Simulation summary

- α-WB (I41/amd), (110) surface, 6.6 Å film: r2SCAN meta-GGA E_surf 2.36 J m-2
- NiCuAl(010) surface (Cm, #8), 5.5 Å thick layer: MACE-MPA-0 (machine-learned potential) E_surf 1.57 J m-2
- HfSnO4(010) surface (Cmmm, #65), 10.2 Å thick layer: DFT (PBEsol) E_surf 1.38 J m-2
- Al2CS(11-20) surface (R3m, #160), 13.8 Å thick layer: r2SCAN+D3(BJ) (remark: doubtful: it includes the strain energy of another functional's geometry) E_surf 1.44 J m-2
- Mg2Si (Fm-3m), (110) surface, 8.9 Å film: PET-OMat-S (machine-learned potential) E_surf 0.76 J m-2
- Li5NCl2(11-20) surface (R-3m, #166), 9.0 Å thick layer: MACE-MPA-0 (machine-learned potential) E_surf 0.51 J m-2
- CaCd2P2(11-20) surface (P-3m1, #164), 4.3 Å thick layer: r2SCAN meta-GGA E_surf 0.78 J m-2
- Fe (Fm-3m), (001) surface, 5.5 Å film: DFT (PBEsol) (remark: doubtful) E_surf 2.98 J m-2 [measured: Fe (bcc, Im-3m): mean surface energy 2.1 J/m²]
- ordered Zr0.5Ti0.5Si0.5Ge0.5(010) surface (P21/m, #11), 3.7 Å thick layer: DFT (PBE) (remark: doubtful: it includes the strain energy of another functional's geometry) E_surf 1.73 J m-2
- hcp La(10-10) surface (P63/mmc, #194), 15.9 Å thick layer: r2SCAN meta-GGA (remark: doubtful: it includes the strain energy of another functional's geometry) E_surf 0.76 J m-2
- antifluorite Li2O(111) surface, 15.9 Å thick layer: DFT-LDA (remark: doubtful: it includes the strain energy of another functional's geometry) E_surf 0.83 J m-2
- HfNbCN (P-6m2), (11-20) surface, 5.6 Å film: DFT (PBE) (remark: doubtful: it includes the strain energy of another functional's geometry) E_surf 1.60 J m-2
- BiSb(11-20) surface (R3m, #160), 11.1 Å thick layer: DFT (PBEsol) E_surf 0.45 J m-2
- CrSnO4 (Cmmm), (100) surface, 9.8 Å film: DFT (PBEsol) E_surf 1.24 J m-2
- ordered Hf0.5Zr0.5In(010) surface (P21/m, #11), 10.2 Å thick layer: DFT (PBEsol) E_surf 1.45 J m-2
- WC-type NbN(11-20) surface, 7.3 Å thick layer: optB88-vdW (remark: doubtful: it includes the strain energy of another functional's geometry) E_surf 3.24 J m-2